Crystal, Symmetry, Method, Remark, Highest zone-center phonon frequency [cm⁻¹]
cubic ZnCo2Ga, "Fm-3m, No. 225", DFT-PBEsol, without LO-TO splitting, 265